Computed values

When the neutral Gd vacancy in GdRu3B2 in P6/mmm, hexagonal (36-atom cell) is calculated with PBEsol+U, the electronic DOS in a window of about ±0.4 eV centered on the Fermi energy is 0.823 states/eV per atom, the spin polarisation of the electronic states near the Fermi level is 2.50 %, the net spin magnetization integrated over the cell is 33.94 μB and the maximum local spin moment is 6.915 μB.
When YLuSi2 in Pm, monoclinic is calculated with r2SCAN+SOC, the electronic DOS in a window of about ±0.4 eV centered on the Fermi energy is 0.460 states/eV per atom and the enthalpy of mixing ΔH_mix from the Cmcm end members YSi and LuSi is 11.27 meV per atom.
We ran r2SCAN meta-GGA on the neutral Al vacancy in Zr3IrRhNiAl3 in P3, trigonal (27-atom cell) and found that its electronic DOS in a window of about ±0.4 eV centered on the Fermi energy is 0.542 states/eV per atom.
We ran HSEsol on Hf on the Zr site in Zr2PbO2 in I4/mmm, tetragonal (25% Hf) and found that its electronic DOS in a window of about ±0.4 eV centered on the Fermi energy is 0.342 states/eV per atom.